DFT results

| formula | space group | method | static ε$_{r}$ |
|---|---|---|---|
| rubidium fluorosilicate (Rb$_{2}$SiF$_{6}$) | P$\bar{3}$m1, no. 164 | PBEsol | 7 |
| Ca2SbI | R-3m | r2SCAN+rVV10 | 12 |